Computed values

Task: estimate the r2SCAN+rVV10 result for CdGaSbTe in R3m (elements: metals).
Answer: minimum anti-site pair energy 0.38 eV

Task: estimate the r2SCAN meta-GGA result for AlEr3N in Pm-3m.
Answer: minimum anti-site pair energy 5.28 eV

Q: What does r2SCAN meta-GGA give for Zr2Te in Pnma?
A: The minimum anti-site pair energy is 2.64 eV.

Task: estimate the r2SCAN+rVV10 result for PtBiTe in P213.
Answer: minimum anti-site pair energy 0.22 eV

Task: estimate the r2SCAN meta-GGA result for GaCo2Ge in Fm-3m.
Answer: minimum anti-site pair energy -0.02 eV

Q: What does r2SCAN+rVV10 give for TlY2Te in Cmcm?
A: The minimum anti-site pair energy is 0.67 eV.

Q: What does r2SCAN meta-GGA give for Co2Ni7 in P-31m?
A: The minimum anti-site pair energy is -0.02 eV.

Q: What does r2SCAN meta-GGA give for Sn2In5Pt2Gd in I-4m2 (elements: metals)?
A: The minimum anti-site pair energy is -0.01 eV.

Q: What does r2SCAN+rVV10 give for Sc4GeTe4 in C2/m?
A: The minimum anti-site pair energy is 1.11 eV.

Task: estimate the r2SCAN+rVV10 result for Ga2InAg3Se6 in I-4.
Answer: minimum anti-site pair energy 0.01 eV

Q: What does r2SCAN+rVV10 give for CuCaBa in Cmcm?
A: The minimum anti-site pair energy is 0.36 eV.

Q: What does r2SCAN+rVV10 give for Bi2TlCa in P4/mmm?
A: The minimum anti-site pair energy is 0.39 eV.

Task: estimate the r2SCAN+rVV10 result for SnIn2Se in I-42d.
Answer: minimum anti-site pair energy 0.81 eV

Task: estimate the r2SCAN meta-GGA result for NiFeP in P-62m.
Answer: minimum anti-site pair energy 0.18 eV

Task: estimate the r2SCAN+rVV10 result for ordered AgIn0.5Ga0.5S2 in I-4.
Answer: minimum anti-site pair energy 0.08 eV

Q: What does r2SCAN meta-GGA give for CdLi2Si in P63/mmc?
A: The minimum anti-site pair energy is 0.57 eV.